diamond cubic Si [Fd-3m], Pt on Si's site next to S on Si's site, charge +1, spin 1/2, about C1 symmetry, nucleus: Si with 3 Si at 2.34 to 2.37 Å and 1 Pt at 2.35 Å, 2.35 Å from the atom with the most spin by PBEsol on HSE06 geometries (remark: rough, as it's sensitive to the k-mesh; the isotropic part lacks core polarization) => isotropic ²⁹Si hyperfine coupling a -49.0 MHz, axial ²⁹Si hyperfine coupling b (A∥ = a + 2b) -13.6 MHz
4H-CSi, complex of silicon-site titanium and silicon-site phosphorus, 4H polytype, charge 0, spin 1/2, on the quasi-cubic site of Si and the quasi-cubic site of Si, about C1 symmetry, nucleus: Si with 4 C at 1.84 to 1.89 Å, 3.09 Å from the atom with the most spin by DD-PBE0 on HSE06 geometries (remark: the isotropic part lacks core polarization) => isotropic ²⁹Si hyperfine coupling a -26.0 MHz, axial ²⁹Si hyperfine coupling b (A∥ = a + 2b) -1.88 MHz